Computed values

* La2Fe3RhGe4 (P-4m2), (001) surface: r2SCAN γ_surf 1.26 J/m^2
* RuCrO5 (P21/c): r2SCAN+rVV10 net spin moment 0.00 μB per atom